According to transition-state theory on rev-vdW-DF2//r2SCAN+rVV10, the reaction [C4H9S]* + HfCl4 → Cl* + [C4H9S]HfCl3 at a full inhibitor layer of butanethiol (bound by BuSH → C4H9S* + ½ H2; 5.9 per nm²), less one molecule per cell, on clean copper (100) surface (1.01 nm² cell, gas at 10 Pa) (remark: not checked against measurements; from a constrained structure, not a true saddle; the reference layer relaxed to a lower form; the top may be a constrained point on the way into the layer; with estimated vibrations) has a log10(r_net / s⁻¹) per site at 150 °C, competing reactions neglected of -6.8, a log10(r_net / s⁻¹) per site at 250 °C, competing reactions neglected of -5.4 and a log10(r_net / s⁻¹) per site at 350 °C, competing reactions neglected of -4.4.
At the transition-state theory on r2SCAN+rVV10 level, the reaction Hf(NMe2)4 → Hf(NMe2)3* + NMe2* (Hf(NMe2)4 = tetrakis(dimethylamido)hafnium) at a full inhibitor layer of aniline (bound by aniline → C6H6N* + ½ H2; 3.5 per nm²), less one molecule per cell, on W(110)-(2×1)-O (0.5 ML, threefold hollow sites) (1.70 nm² cell, gas at 10 Pa) (remark: not checked against measurements; from a constrained structure, not a true saddle; the product can fall back, so it assumes a further step that takes 1 s; with estimated vibrations) shows a log10(r_net / s⁻¹) per site at 150 °C, competing reactions neglected of -15.5, a log10(r_net / s⁻¹) per site at 250 °C, competing reactions neglected of -16.4 and a log10(r_net / s⁻¹) per site at 350 °C, competing reactions neglected of -17.0.
At the transition-state theory on optB88-vdW//r2SCAN+rVV10 level, the reaction [C6H17N2Si]* + Ru(acac)3 → acac* + [C6H17N2Si]Ru(acac)2* (Ru(acac)3 = tris(acetylacetonato)ruthenium) at a full inhibitor layer of bis(dimethylamino)dimethylsilane (bound by SiMe2(NMe2)2 → SiC6H17N2* + ½ H2; 1.9 per nm²) on bare Ru(0001) (1.57 nm² cell, gas at 10 Pa) (remark: not checked against measurements; from a constrained structure, not a true saddle; the final products' energy is unknown; with estimated vibrations) shows a log10(r_net / s⁻¹) per site at 150 °C, competing reactions neglected of -31.4, a log10(r_net / s⁻¹) per site at 250 °C, competing reactions neglected of -26.5 and a log10(r_net / s⁻¹) per site at 350 °C, competing reactions neglected of -23.4.
At the transition-state theory on HSE06-D3(BJ)//r2SCAN+rVV10 level, the reaction Ge2H6 → Ge2H5* + H* (with the H going to the surface's O) on amorphous HfO2 with 6.7 OH per nm² (1.19 nm² cell, gas at 10 Pa) (remark: r2SCAN+rVV10 missed its lab check on sticking probabilities; one patch of a glass that a learned potential made; other bonds change too; the product can fall back, so it assumes a further step that takes 1 s; with estimated vibrations) shows a log10(r_net / s⁻¹) per site at 150 °C, competing reactions neglected of -7.1, a log10(r_net / s⁻¹) per site at 250 °C, competing reactions neglected of -8.2, a log10(r_net / s⁻¹) per site at 350 °C, competing reactions neglected of -9.0 and a log10(r_net / s⁻¹) per site at 450 °C, competing reactions neglected of -9.6.
According to transition-state theory on optB88-vdW//r2SCAN+rVV10, the reaction O-H* + Ru(tmm)(CO)3 → O-Ru(CO)3(tmm·H)* (Ru(tmm)(CO)3 = tricarbonyl(trimethylenemethane)ruthenium) at a full inhibitor layer of (dimethylamino)dimethyl(3,3,3-trifluoropropyl)silane (bound by SiMe2(C2H4CF3)(NMe2) + H* → SiC5H10F3* + C2H7N; 2.1 per nm²), less one molecule per cell, on amorphous SiO2 surface with an OH density of 4.1 nm⁻² (1.45 nm² cell, gas at 10 Pa) (remark: not checked against measurements; one patch of a glass that a learned potential made; the product can fall back, so it assumes a further step that takes 1 s; the slab has a lower form; with estimated vibrations) has a log10(r_net / s⁻¹) per site at 150 °C, competing reactions neglected of -5.9, a log10(r_net / s⁻¹) per site at 250 °C, competing reactions neglected of -6.7 and a log10(r_net / s⁻¹) per site at 350 °C, competing reactions neglected of -7.9.
At the transition-state theory on rev-vdW-DF2//r2SCAN+rVV10 level, the reaction [C4H4N]* + MoO2Cl2 → Cl* + [C4H4N]MoO2Cl* at a full inhibitor layer of pyrrole (bound by pyrrole → C4H4N* + ½ H2; 3.9 per nm²), less one molecule per cell, on clean (100) surface of TiN (1.78 nm² cell, gas at 10 Pa) (remark: not checked against measurements; from a constrained structure, not a true saddle; in the adsorbed product the ligand only bridges to the surface; no saddle was found; the product can fall back, so it assumes a further step that takes 1 s; with estimated vibrations) shows a log10(r_net / s⁻¹) per site at 250 °C, competing reactions neglected of 0.5, a log10(r_net / s⁻¹) per site at 400 °C, competing reactions neglected of 0.4 and a log10(r_net / s⁻¹) per site at 550 °C, competing reactions neglected of 0.3.
At the transition-state theory on optB88-vdW//r2SCAN+rVV10 level, the reaction Ru(dmbd)(CO)3 → Ru(dmbd)(CO)2* + CO (Ru(dmbd)(CO)3 = tricarbonyl(2,3-dimethylbutadiene)ruthenium) on amorphous Al2O3 bearing 7.2 fluorine atoms per square nanometer (1.11 nm² cell, gas at 10 Pa) (remark: r2SCAN+rVV10 missed its lab check on sticking probabilities; one patch of a glass that a learned potential made; the slab has a lower form) shows a log10(r_net / s⁻¹) per site at 150 °C, competing reactions neglected of -3.9, a log10(r_net / s⁻¹) per site at 250 °C, competing reactions neglected of -2.9, a log10(r_net / s⁻¹) per site at 350 °C, competing reactions neglected of -2.6 and a log10(r_net / s⁻¹) per site at 450 °C, competing reactions neglected of -2.3.